crystal, system, method, remark, result
bare Ru(0001), "reaction [C4H9S]* + MoO2Cl2 → Cl* + [C4H9S]MoO2Cl* at a full inhibitor layer of butanethiol (bound by BuSH → C4H9S* + ½ H2; 5.7 per nm²), 1.57 nm² cell", optB88-vdW//r²SCAN+rVV10, not checked against measurements, energy of the adsorbed products relative to the separated reactants -0.76 eV
reaction Cu(hfac)* + O* → Cu(CF3C(O)CC(CF3)O)* + OH* on Cu(111), hfac: hexafluoroacetylacetonate, RPBE//rev-vdW-DF2, this method puts whole depositions too far uphill, Δ_rE for separately adsorbed species 1.03 eV
the reaction P2* → 2 P* on Mo(321), -, rev-vdW-DF2, not checked against measurements, Δ_rE for separately adsorbed species -1.56 eV
clean W(110) surface, "reaction PhNMe2 → C8H10N* + H* (by C-H scission; PhNMe2 = N,N-dimethylaniline), A = 1.13 nm² per cell", RPBE//r²SCAN+rVV10, not checked against measurements, energy of the adsorbed products relative to the separated reactants -1.47 eV
OH-terminated amorphous SiO2 (4.1 OH nm⁻²), "reaction [C6H4N3]* + MoO2Cl2 → Cl* + [C6H4N3]MoO2Cl at a full inhibitor layer of benzotriazole (bound by benzotriazole + OH* → C6H4N3* + H2O; 2.1 per nm²), less one molecule per cell,, A = 1.45 nm² per cell", optB88-vdW//r²SCAN+rVV10, not checked against measurements; one patch of a glass that a learned potential made; the reference layer relaxed to a lower form; the separated products may be too high; the slab has a lower form, energy of the separated products relative to the separated reactants 0.97 eV
the reaction OBO* → BO* + O* on Rh(211), -, rev-vdW-DF2, not checked against measurements, Δ_rE for separately adsorbed species 0.30 eV
"Cl-transfer step from adsorbed SiCl(CH3)2 to the Ir(111) surface, SiCl(CH3)2* → Si(CH3)2* + Cl*", -, rev-vdW-DF2, not checked against measurements, Δ_rE for separately adsorbed species -0.14 eV